{"formula": "Ca3GeSe4", "sg": "Pm-3m, No. 221", "xc": "PBEsol", "density [g/cm³]": 4.309, "mean distance to the nearest neighbour [Å]": 2.905, "lattice constant a [Å]": 5.809, "mean distance from the Ca site to its 6 nearest neighbours [Å]": 2.905}
{"formula": "GaB2As3", "sg": "Imm2, No. 44", "xc": "HSE06@PBE", "calculated band gap [eV]": 1.18}